{"compound": "anatase TiO2", "space_group": "I41/amd", "system": "Al on Ti's site next to interstitial H, charge +1, spin 1/2, about Cs symmetry, nucleus: Ti with 6 O at 1.87 to 2.35 Å, 2.35 Å from the atom with the most spin", "method": "DD-PBE0 on HSE06 geometries", "remark": "a lower, rearranged state exists", "⁴⁷Ti Fermi contact term a_iso [MHz]": 1.28, "dipolar hyperfine constant T for ⁴⁷Ti (A∥ = a_iso + 2T) [MHz]": -0.03, "⁴⁷Ti QCC [MHz]": 33.3, "N↑ − N↓ in the atom's Voronoi cell [electrons]": -0.008}